First-principles data

According to DFT-r2SCAN, Y₉ON₆F₅ in Cm has a bulk modulus K of 140 GPa.
At the r2SCAN+rVV10 level, Hg11RuTe4S8 in P1 shows a bulk modulus K of 51 GPa.
According to DFT-r2SCAN, Ga₅CoHf in P4/mmm has a bulk modulus K of 122 GPa.
At the DFT-r2SCAN level, PdSi₉ in R3̄m shows a bulk modulus K of 101 GPa.
According to DFT-r2SCAN, Sn₈Ga₇Ti₂₀ in C2/m has a bulk modulus K of 116 GPa.
According to DFT-r2SCAN, In₅Tl₃S₈ in Cc has a bulk modulus K of 26 GPa.
According to DFT-r2SCAN, Ba2Si3O8 in P21/c has a bulk modulus K of 56 GPa.
At the DFT-r2SCAN level, Hf2TaOs in Fm-3m shows a bulk modulus K of 168 GPa.